Computed values

crystal  system  functional  DOS near EF (about ±0.4 eV) [states/eV per atom]
2H-TaS2  bismuth substitutional on tantalum (Bi_Ta), 25% Bi substitution  r2SCAN+D3(BJ)  0.622